Simulation summary

Ac2CoO6V in C2/m / DFT (r2SCAN) / average volume per atom 12.4 Å³/atom
Cs2F4Mo in P4/mmm / r²SCAN+U / average volume per atom 25.6 Å³/atom
CuSnZr6 in Fm-3m / DFT (r2SCAN) / average volume per atom 21.1 Å³/atom
FeOBr in Pmmn / r²SCAN+rVV10 / average volume per atom 17.8 Å³/atom
AlNi3Sc3Si2 in P-62m / DFT (r2SCAN) / average volume per atom 15.0 Å³/atom
LiOsWO6 in Pbcn / DFT (r2SCAN) / average volume per atom 10.9 Å³/atom
MnSiP2 (manganese silicon phosphide) in I-42d / DFT (r2SCAN) / average volume per atom 19.6 Å³/atom
Cl5Cs6F7Fe2 in P4/mmm / r²SCAN+U+rVV10 / average volume per atom 24.2 Å³/atom